Calculated properties

r²SCAN gives 3C-SiC (F-43m) with B on 0.926% of the Si sites (4.5×10²⁰ cm⁻³) (periodic array of neutral dopants, at the undoped r2SCAN lattice, no spin-orbit coupling) (remark: not checked against measurements) a band velocity relative to the undoped band's (corrected for the array's band folding, at the Fermi surface) of 0.97, a spectral weight kept by the unfolded band (at the Fermi surface) of 86 %, a share of the band on B (at the Fermi surface) of 1.2 % and a share of the band on the replaced atom before doping (at the Fermi surface) of 0.3 %.
LAK on r2SCAN geometries predicts that SiC (polytype 3C, space group F-43m, dopant B, Si-site dopant occupancy 3.7%, concentration 1.8×10²¹ cm⁻³) (without spin-orbit coupling, periodic arrangement of neutral dopant atoms, undoped bulk r2SCAN cell dimensions) (remark: not checked against measurements) has a band velocity relative to the undoped band's (corrected for the array's band folding, at the Fermi surface) of 1, a spectral weight kept by the unfolded band (at the Fermi surface) of 95 %, a share of the band on B (at the Fermi surface) of 2.1 % and a share of the band on the replaced atom before doping (at the Fermi surface) of 1.0 %.